Calculated properties

Formula; Case; Theory; Remark; Spontaneous polarization normal to (111) (counted from cubic fluorite) [μC/cm²]
bulk Hf0.5Zr0.5O2 in the Pca2_1 phase; ordered alloy, at -2% biaxial strain in its (111) plane; r2SCAN+rVV10; not checked against measurements; 35.7